gas-phase reaction SiCl3(hfac) → SiCl3 + hfac, hfac: hexafluoroacetylacetonato; a collision-limit estimate on ωB97M-V//PBE0-D3(BJ) (remark: not checked against measurements); log10 of an upper bound on the high-pressure rate constant in s⁻¹ at 200 °C: -25.3; log10 of an upper bound on the high-pressure rate constant in s⁻¹ at 300 °C: -17.2; log10 of an upper bound on the high-pressure rate constant in s⁻¹ at 400 °C: -11.5